SevenNet-l3i5 (machine-learned potential) run on Ti₄Co₅Pt (#123), +1% isotropic strain within the (001) plane finished: energy relative to the unstrained cell = 1.372 meV/atom, mean in-plane stress, positive in tension = 1.700 GPa
PBE+D2 run on B1 gallium nitride, -4.5% isotropic strain within the (001) plane finished: energy relative to the unstrained cell = 48.72 meV/atom, mean in-plane stress, positive in tension = -20.18 GPa
DFT (PBEsol) run on strontium hafnate (SrHfO₃) (#127), uniaxial [110] strain of +1.5% finished: energy relative to the unstrained cell = 2.430 meV/atom, uniaxial stress, positive in tension = 4.056 GPa
optB88-vdW run on hafnon (hafnium silicate), applied [100]–[001] shear of +1.12% finished: energy relative to the unstrained cell = 0.488 meV/atom, shear stress = 1.281 GPa
PET-OMAD-S+D3(BJ) (machine-learned potential) run on Ge2SiN4 (Cc), +2.4% biaxial strain in the (001) plane finished: energy relative to the unstrained cell = 16.09 meV/atom, mean in-plane stress, positive in tension = 9.889 GPa
GFN1-xTB (tight binding) run on fluorite-type cobalt disilicide (#225), +2% isotropic strain within the (001) plane finished: energy relative to the unstrained cell = 5.151 meV/atom, mean in-plane stress, positive in tension = 3.211 GPa
DFT (PBE) run on tetragonal dimanganese antimonide (#129), (001) biaxial strain, ε_∥ = -2.4%, ε_⊥ = 0 (remark: doubtful) finished: energy relative to the unstrained cell = 12.58 meV/atom
SevenNet-l3i5+D3(BJ) (machine-learned potential) run on GaAlB₂N₄ (#38), uniaxial [100] strain of +2% finished: energy relative to the unstrained cell = 4.520 meV/atom, uniaxial stress, positive in tension = 8.591 GPa
DFT (PBE) run on HgCd3S2Se2 (P3m1), +3% biaxial strain in the (0001) plane, other dimensions held finished: energy relative to the unstrained cell = 16.47 meV/atom, mean in-plane stress, positive in tension = 2.902 GPa
PET-OMat-S (machine-learned potential) run on Ba₃Al₂Sn₂ (#71), +1.6% isotropic strain within the (001) plane finished: energy relative to the unstrained cell = 3.223 meV/atom, mean in-plane stress, positive in tension = 0.913 GPa
WC run on aluminum nitride (AlN), applied [1-100]–[0001] shear of +2.25% finished: energy relative to the unstrained cell = 1.845 meV/atom, shear stress = 2.494 GPa
DFT (PBE) run on CdHgAsI (R3m), +0.75% biaxial strain in the (11-20) plane finished: energy relative to the unstrained cell = 0.193 meV/atom, mean in-plane stress, positive in tension = 0.186 GPa
Stillinger-Weber (force field) run on Hg₃Zn₅S₈ (#6), uniaxial [010] strain of +3% finished: energy relative to the unstrained cell = 5.306 meV/atom, uniaxial stress, positive in tension = 2.651 GPa
DFT (r2SCAN) run on titanium orthosilicate (TiSiO₄) (#216), applied [110]–[001] shear of +2.4% (remark: doubtful: it includes the strain energy of another functional's geometry) finished: energy relative to the unstrained cell = 1.460 meV/atom
PET-MAD-S 1.6 (machine-learned potential) run on laffittite (AgHgAsS₃), -4.5% isotropic strain within the (001) plane finished: energy relative to the unstrained cell = 18.97 meV/atom, mean in-plane stress, positive in tension = -2.897 GPa
PET-MAD-S 1.6+D3(BJ) (machine-learned potential) run on tellurium-I, -2% isotropic strain within the (0001) plane finished: energy relative to the unstrained cell = 1.600 meV/atom, mean in-plane stress, positive in tension = -0.371 GPa